First-principles data

## Ba5Se4Te (No. 71)
PBEsol results
remark: doubtful
mean electron mass: 0.40 m_e

## InGa3Sb2As2 (No. 6)
PBEsol+D3(BJ) results
remark: doubtful: it includes the strain energy of another functional's geometry
energy of formation: -0.09 eV/atom